DFT results

Task: estimate the LDA (VWN) result for hexagonal Laves phase Fe<sub>2</sub>Hf (at 15 GPa).
Answer: DOS within ~0.4 eV of E<sub>F</sub> 1.302 states/eV per atom, spin polarization near E<sub>F</sub> -11.29 % and highest spin moment of any atom 0.907 μB

Q: What does r2SCAN meta-GGA give for tetragonal lutetium nickel phosphide (LuNi4P2) (space group P4_2/mnm) (biaxial ε∥ = +0.75%, (100) plane)?
A: The DOS within ~0.4 eV of E<sub>F</sub> is 0.666 states/eV per atom, the strain energy E<sub>s</sub> is 1.178 meV atom⁻¹ and the half-trace of the in-plane stress tensor (compression negative) is 2.060 GPa.

Task: estimate the DFT (PBEsol) result for TiTa5Ru6 (space group P2/m) (at 12 GPa).
Answer: DOS within ~0.4 eV of E<sub>F</sub> 0.587 states/eV per atom

Q: What does TPSS give for CoNi3Si8 (space group P4/mmm) (+2% biaxial strain in the (001) plane)?
A: The DOS within ~0.4 eV of E<sub>F</sub> is 0.221 states/eV per atom.

Q: What does rev-vdW-DF2 give for orthorhombic ReMo<sub>3</sub>S<sub>8</sub> (space group Pmm2, No. 25) (+0.5% uniaxial strain along [001])?
A: The DOS within ~0.4 eV of E<sub>F</sub> is 0.237 states/eV per atom.

Task: estimate the DFT (PBE) result for trigonal MoZrS<sub>4</sub> (space group P3m1, No. 156).
Answer: DOS within ~0.4 eV of E<sub>F</sub> 0.367 states/eV per atom

Task: estimate the DFT (PBE) result for orthorhombic MnNi (space group Amm2, No. 38) (at 10 GPa).
Answer: DOS within ~0.4 eV of E<sub>F</sub> 1.247 states/eV per atom and highest spin moment of any atom 1.732 μB

Q: What does DFT (PBE) give for hexagonal MoCr<sub>4</sub>NbC<sub>6</sub> (space group P-6m2, No. 187) (on the lattice of NbW4MoC6)?
A: The DOS within ~0.4 eV of E<sub>F</sub> is 0.546 states/eV per atom.